an O vacancy near the interface of nitrided SiO2 on Si(001) (0.2 Å into the amorphous SiO2 from interface 1, total charge 0, reaction: Si-Si + H2 → Si-H + H-Si) was studied in HISS (remark: one path at one site in one model; an end point may not be fully relaxed; more than one step, with one saddle converged; not checked against measurements), where its energy of the transition state relative to the neutral site alone and H2 in the gas equals 2.30 eV.
Within r2SCAN+rVV10, a regular arsenic-arsenic bond near the interface of Al2O3 with the arsenic-terminated (001) face of In0.5Ga0.5As (1.2 Å into the In0.5Ga0.5As from interface 2, the lower As-terminated (001) face of In0.5Ga0.5As against Al2O3, total charge 0, reaction: As-As + H2 → As-H + H-As) (remark: one path at one site in one model; a higher saddle may be missing; more than one step, with one saddle converged; not checked against measurements) is found to have an energy of the transition state relative to the neutral site alone and H2 in the gas of 0.85 eV.
near-interfacial V_O in an amorphous HfO2/SiO2 bilayer, both layers amorphous (0.3 Å into the amorphous HfO2 from interface 1, total charge 0, reaction: the O vacancy + H2 → 2 H on its cations) was studied in HISS (remark: one path at one site in one model; the H2 is bound to the site; not checked against measurements), where its energy of the transition state relative to the neutral site alone and H2 in the gas equals 0.89 eV and its energy of the final state relative to the neutral site alone and H2 in the gas equals -0.70 eV.
Within DFT-r2SCAN, near-interfacial V_O in an amorphous Al2O3/In3GaZn2O8 bilayer, both layers amorphous (0.6 Å into the amorphous In3GaZn2O8 from interface 2, total charge 0, reaction: the O vacancy + H2 → 2 H on its cations) (remark: one path at one site in one model; more than one step, with one saddle converged; a lower spin state wasn't relaxed; not checked against measurements) is found to have an energy of the transition state relative to the neutral site alone and H2 in the gas of 0.98 eV.
regular Ga-O bonding site near the all-amorphous interface of HfO2 on InGaZnO4 (1.4 Å into the amorphous InGaZnO4 from interface 1, total charge 0, reaction: among the atoms of Ga-O + H2, a step that breaks Ga-H, Ga-H and O-H and forms Ga-H, Ga-H and O-H) was studied in DFT-HSE06 (remark: one path at one site in one model; a more direct path may be much lower; not checked against measurements), where its energy of the transition state relative to the neutral site alone and H2 in the gas equals 1.90 eV.
Within r2SCAN+rVV10, an ordinary Si-Si bond close to the interface of SiO2 with Si0.75Ge0.25(001) coherently strained to Si (1.6 Å into the Si0.75Ge0.25 from interface 1, total charge 0, reaction: Si-Si + H2 → Si-H + H-Si) (remark: one path at one site in one model; not checked against measurements) is found to have an energy of the transition state relative to the neutral site alone and H2 in the gas of 2.24 eV and an energy of the final state relative to the neutral site alone and H2 in the gas of 0.68 eV.
a regular Al-O bond near the interface of Al2O3 on GaN(0001) (1.6 Å into the amorphous Al2O3 from interface 1, the Ga face, (0001), of GaN against Al2O3, total charge 0, reaction: among the atoms of Al-O + H2, a step that breaks Ga-O, O-Al and H-H and forms Ga-H and O-H) was studied in RPBE (remark: one path at one site in one model; a more direct path may be much lower; not checked against measurements), where its energy of the transition state relative to the neutral site alone and H2 in the gas equals 2.23 eV.
near-interfacial V_O in an amorphous HfO2/In2O3 bilayer, both layers amorphous (1.6 Å into the amorphous In2O3 from interface 2, total charge 0, reaction: the O vacancy + H2 → 2 H on its cations) was studied in DFT-HSE06 (remark: one path at one site in one model; may include a change elsewhere in the stack; not checked against measurements), where its energy of the transition state relative to the neutral site alone and H2 in the gas equals 1.78 eV and its energy of the final state relative to the neutral site alone and H2 in the gas equals 0.90 eV.
Within HISS, a regular Si-O bond near the interface of HfO2/SiO2 on Si(001) (1.7 Å into the amorphous SiO2 from interface 1, the upper (001) face of Si against SiO2, total charge 0, reaction: among the atoms of Si-O + H2, a step that breaks Hf-H and H-H and forms O-H and Si-H) (remark: one path at one site in one model; a more direct path may be much lower; not checked against measurements) is found to have an energy of the transition state relative to the neutral site alone and H2 in the gas of 2.86 eV.
an O vacancy near the interface of amorphous SiO2 on amorphous InGaZnO4 (model 2) (6.4 Å into the amorphous InGaZnO4 from interface 2, total charge 0, reaction: the O vacancy + H2 → 2 H on its cations) was studied in DFT-HSE06 (remark: one path at one site in one model; an end point may not be fully relaxed; more than one step, with one saddle converged; not checked against measurements), where its energy of the transition state relative to the neutral site alone and H2 in the gas equals 1.58 eV.
Within DFT-HSE06, an O vacancy near the interface of amorphous HfO2 on amorphous In3GaZn2O8 (0.0 Å into the amorphous HfO2 from interface 2, total charge 0, reaction: the O vacancy + H2 → 2 H on its cations) (remark: one path at one site in one model; may include a change elsewhere in the stack; not checked against measurements) is found to have an energy of the transition state relative to the neutral site alone and H2 in the gas of 0.96 eV and an energy of the final state relative to the neutral site alone and H2 in the gas of 0.15 eV.
Within DFT-HSE06, an O vacancy near the interface of amorphous Al2O3 on the (001) surface of bixbyite In2O3 (4.7 Å into the bixbyite In2O3 from interface 1, total charge 0, reaction: the O vacancy + H2 → 2 H on its cations) (remark: one path at one site in one model; an end point may not be fully relaxed; not checked against measurements) is found to have an energy of the transition state relative to the neutral site alone and H2 in the gas of 1.85 eV and an energy of the final state relative to the neutral site alone and H2 in the gas of 0.45 eV.
a regular Zn-O bond near the interface of amorphous Al2O3 on amorphous InGa3Zn2O8 (0.5 Å into the amorphous InGa3Zn2O8 from interface 2, total charge 0, reaction: Zn-O + H2 → Zn-H + H-O) was studied in RPBE (remark: one path at one site in one model; the H2 is bound to the site; not checked against measurements), where its energy of the transition state relative to the neutral site alone and H2 in the gas equals 1.78 eV and its energy of the final state relative to the neutral site alone and H2 in the gas equals 1.69 eV.
Within r2SCAN+rVV10, regular Zn-O bonding site near the all-amorphous interface of HfO2 on InGaZn4O7 (0.2 Å into the amorphous HfO2 from interface 1, total charge 0, reaction: Zn-O + H2 → Zn-H + H-O) (remark: one path at one site in one model; an end point may not be fully relaxed; not checked against measurements) is found to have an energy of the transition state relative to the neutral site alone and H2 in the gas of 2.02 eV and an energy of the final state relative to the neutral site alone and H2 in the gas of 1.03 eV.
an O vacancy near the interface of amorphous Al2O3 on amorphous SiO2 (6.1 Å into the amorphous SiO2 from interface 1, total charge 0, reaction: among the atoms of Si-Si + H2, a step that breaks H-H and forms Si-H and Si-H) was studied in RPBE (remark: one path at one site in one model; a more direct path may be much lower; may include a change elsewhere in the stack; not checked against measurements), where its energy of the transition state relative to the neutral site alone and H2 in the gas equals 1.36 eV.
Within r2SCAN+rVV10, near-interfacial V_O in an amorphous HfO2/Al2O3 bilayer, both layers amorphous (0.1 Å into the amorphous Al2O3 from interface 1, total charge 0, reaction: the O vacancy + H2 → 2 H on its cations) (remark: one path at one site in one model; more than one step, with one saddle converged; a lower spin state wasn't relaxed; not checked against measurements) is found to have an energy of the transition state relative to the neutral site alone and H2 in the gas of 0.53 eV.